First-principles data

| Formula | Symmetry | Method | Incompressibility [GPa] |
|---|---|---|---|
| orthorhombic ordered Cs$_{0.5}$Na$_{0.5}$Au | Pnma | r²SCAN | 21 |